DFT results

1. cubic Sc2O3 (Ia-3, no. 206), strained +1.12% in shear between [001] and [110]: r2SCAN (remark: doubtful) harmonic average of the effective mass of holes over crystal directions 1.726 m0
2. ordered Hf0.5Zr0.5S2 (P-3m1, no. 164), -0.8% strain applied along the [1-100] axis: PBE+D3(BJ) harmonic average of the effective mass of holes over crystal directions 0.632 m0, strain energy 0.626 meV atom⁻¹, uniaxial normal stress (compression negative) -1.088 GPa
3. Hf5SiN8 (R-3m, no. 166): PBE (remark: doubtful) harmonic average of the effective mass of holes over crystal directions 0.636 m0
4. TiSnPb2O6 (R3m, no. 160): r2SCAN harmonic average of the effective mass of holes over crystal directions 0.771 m0
5. ordered Zr0.25Ti0.75O2 (P2/m, no. 10), (100) in-plane biaxial strain of +3%, no out-of-plane cell relaxation: PBE harmonic average of the effective mass of holes over crystal directions 2.431 m0, strain energy 28.55 meV atom⁻¹, average in-plane stress (tensile positive) 13.15 GPa
6. α-Ga4GeO8 (C2/m, no. 12), (010) in-plane biaxial strain of +2%, no out-of-plane cell relaxation: PBE+D3 harmonic average of the effective mass of holes over crystal directions 3.037 m0
7. ordered W0.5Mo0.5Te2 (C2/m, no. 12): rev-vdW-DF2 (remark: doubtful) harmonic average of the effective mass of holes over crystal directions 1.521 m0
8. ordered Al0.75In0.25N (Pm-3m, no. 221), at 6 GPa: PBEsol+D3(BJ) (remark: doubtful) harmonic average of the effective mass of holes over crystal directions 0.389 m0
9. ordered In0.5Ga0.5P0.625As0.375 (Cm, no. 8): MS2 harmonic average of the effective mass of holes over crystal directions 0.131 m0
10. ordered Ga0.8Al0.2As (I-4m2, no. 119), at the lattice parameters of Ga4AlP5: PBE harmonic average of the effective mass of holes over crystal directions 0.163 m0
11. GaIn2YO6 (R3, no. 146): vdW-DF-cx (remark: doubtful) harmonic average of the effective mass of holes over crystal directions 2.442 m0
12. Ge2ZrSiO6 (Pmm2, no. 25): mBJ harmonic average of the effective mass of holes over crystal directions 0.713 m0
13. Cd4SbB3O10 (Cm, no. 8): PBE harmonic average of the effective mass of holes over crystal directions 2.631 m0
14. MgZnO2 (Ima2), +1.5% uniaxial strain along [010]: vdW-DF-C09 harmonic average of the effective mass of holes over crystal directions 0.763 m0, strain energy 0.722 meV atom⁻¹, uniaxial normal stress (compression negative) 1.304 GPa
15. GaAlCdS4 (I-4, no. 82), (110) in-plane biaxial strain of -2%: PBE harmonic average of the effective mass of holes over crystal directions 0.499 m0
16. TaPb2ScO6 (Imm2, no. 44), Pmm2-type order, 100% pairs of dissimilar atoms: PBEsol harmonic average of the effective mass of holes over crystal directions 0.539 m0, total energy with respect to the Amm2-ordered phase -19.21 meV atom⁻¹